Computed values

Calculations on O vacancy with added N near the amorphous HfO2/amorphous In2O3 interface (2.4 Å deep in a-In2O3, measured from interface 1) with r²SCAN (remark: one site in one model; a lower structure may be missing; includes a wider rearrangement of the stack; not checked against measurements) yield an energy released on binding a free N atom, with the Fermi level at the valence-band maximum of amorphous In2O3 of 4.87 eV and an E_b(N) at E_F = midgap of a-In2O3 (vs. free N atom, E_b > 0 means bound) of 3.19 eV.